[DFT-HSE06] Cd2Zn3HgS5Te (P1): mixing energy relative to Cd2Zn4S5Te and Cd2Hg4S5Te in the P3 structure = -4.462 meV atom⁻¹